Calculated properties

SiF<sub>4</sub> on NH-terminated TiN(111), with 1 ML NH in the next-layer N sites, associative (non-dissociative) adsorption at 1.08 nm⁻² by vdW-DF2 (remark: not checked against measurements; an idealized termination) -> E<sub>slab</sub>+ads − E<sub>slab</sub> − E<sub>ads</sub>,free -0.23 eV
B(OEt)3 adsorbed on bare Cu(111), associative (non-dissociative) adsorption at 0.67 nm⁻² by rev-vdW-DF2 (remark: the same calculation in r2SCAN+rVV10 missed its lab check) -> E<sub>slab</sub>+ads − E<sub>slab</sub> − E<sub>ads</sub>,free -0.83 eV
SiMe3(OMe) adsorbed on amorphous SiO2 with 2.1 OSiMe3 and 2.1 OH per nm², associative (non-dissociative) adsorption at 0.69 nm⁻² by rev-vdW-DF2//r2SCAN+rVV10 (remark: not checked against measurements; one small patch, and a learned potential made the glass) -> E<sub>slab</sub>+ads − E<sub>slab</sub> − E<sub>ads</sub>,free -0.76 eV
acetic acid adsorbed on fluorinated monoclinic HfO2(-111), with 18.3 F per nm², coverage 0.76 per nm², intact by RPA@PBEsol//r2SCAN+rVV10 (remark: not checked against measurements; the surface is metastable, as it has a lower form; a bond of the surface opens) -> E<sub>slab</sub>+ads − E<sub>slab</sub> − E<sub>ads</sub>,free -1.36 eV
HNCO adsorbed on hydroxylated α-Al2O3(0001), with 15.3 bridging OH per nm², coverage 0.73 per nm², intact by rev-vdW-DF2//r2SCAN+rVV10 (remark: not checked against measurements) -> E<sub>slab</sub>+ads − E<sub>slab</sub> − E<sub>ads</sub>,free -0.62 eV
CO<sub>2</sub>/Si(100) adsorption system, bare p(2×2) substrate with buckled dimers, associative (non-dissociative) adsorption at 0.85 nm⁻² by ωB97M-V//r2SCAN+rVV10 (remark: the same calculation in r2SCAN+rVV10 missed its lab check) -> E<sub>slab</sub>+ads − E<sub>slab</sub> − E<sub>ads</sub>,free -1.28 eV
TiBr4 adsorbed on Si-terminated C54-TiSi2(111) by rev-vdW-DF2 (remark: this method missed its lab check; some starts fell apart, so it may be short-lived) -> chemisorption or physisorption energy (negative if bound) -0.99 eV, formation energy E<sub>f</sub> with respect to solid titanium and gaseous HBr and H<sub>2</sub> -5.88 eV
HF on freestanding 1L-WSe<sub>2</sub>, associative (non-dissociative) adsorption at 0.66 nm⁻² by RPA@PBEsol//r2SCAN+rVV10 (remark: not checked against measurements) -> E<sub>slab</sub>+ads − E<sub>slab</sub> − E<sub>ads</sub>,free -0.07 eV
MoCp(CO)2(NO) adsorbed on Mo(321) precovered with 1.8 (Cp) per nm², 1.67 nm² of surface per periodic cell by RPBE//rev-vdW-DF2 (remark: the same calculation in rev-vdW-DF2 missed its lab check on clean surfaces; an adsorbed state may be short-lived) -> chemisorption or physisorption energy (negative if bound) -2.16 eV
CH3 adsorbed on Ru(10-11) by optB88-vdW//rev-vdW-DF2 (remark: the same calculation in rev-vdW-DF2 missed its lab check) -> chemisorption or physisorption energy (negative if bound) -2.50 eV, formation energy relative to CH<sub>4</sub>(g) and H<sub>2</sub>(g) -0.09 eV
NH<sub>2</sub> adsorbed on the clean β-Si<sub>3</sub>N<sub>4</sub>(0001) surface, associative (non-dissociative) adsorption at 0.67 nm⁻² by HSE06-D3//r2SCAN+rVV10 (remark: not checked against measurements; the surface is metastable, as it has a lower form) -> E<sub>slab</sub>+ads − E<sub>slab</sub> − E<sub>ads</sub>,free -3.39 eV
Al(C<sub>2</sub>H<sub>5</sub>)<sub>2</sub>Cl adsorbed on the Al/Co termination of CoAl(110) by optB88-vdW//rev-vdW-DF2 (remark: the same calculation in rev-vdW-DF2 missed its lab check) -> chemisorption or physisorption energy (negative if bound) -1.76 eV, formation energy w.r.t. Al(s) + CH<sub>4</sub>(g) + HCl(g) + H<sub>2</sub>(g) -0.26 eV